{"formula": "La6MoO12", "sg": "No. 148", "case": "V_O, on the 18f position with (x, y, z) = (0.04, 0.18, 0.89)", "xc": "r2SCAN with HSE06 band edges", "remark": "further charges may be stable", "(2+/+) thermodynamic transition level above the valence band edge [eV]": 2.52, "(2+/+) thermodynamic transition level below the conduction band edge [eV]": 1.20}